AlIn3N6Sc2 [Cmmm, no. 65]; r2SCAN; hole eff. mass (directional harmonic avg.): 0.540 m_e
Cu2LaMg2 [I4/mmm, no. 139]; PBEsol; product of resistivity and electron mean free path along the c direction: 10.31 10⁻¹⁶ Ω m²